[r2SCAN+rVV10] TaCl5 adsorbed on Si(100)-(2×1), with one H on each dimer atom, coverage 0.85 per nm², intact: net Bader charge on the adsorbate = -0.13 e, vacuum level shift on adsorption = 0.36 eV